the study of a defect (r2SCAN, against HSE06's band edges) predicts that Cu on Bi's site in Ba2Bi2O5 [P21/c] has a defect's formation energy in mid-gap, under the growth that favours it of 1.19 eV.
r2SCAN predicts that cubic Ga2Ni6Y3 [Im-3m, #229] has a bulk modulus of 112 GPa.
r2SCAN predicts that trigonal YBaNaF6 [P3, #143] has a formation energy of -4.03 eV per atom.
r2SCAN predicts that tetragonal Ga5Rh(211) [I4/mcm, #140] has a work function of 4.35 eV.